DFT results

Formula; Symmetry; Case; Theory; Conduction-band effective mass [m0]
Pb3O4; Pbam; at 6 GPa; LDA; 0.45
Cd4ScAlO7; P63/mmc; on the lattice of Zn4ScAlO7; PBEsol; 0.25
Pb4CaTe5; R-3m; -; SCAN; 0.18
Ba5SrTi4O14; Amm2; -; r²SCAN; 0.68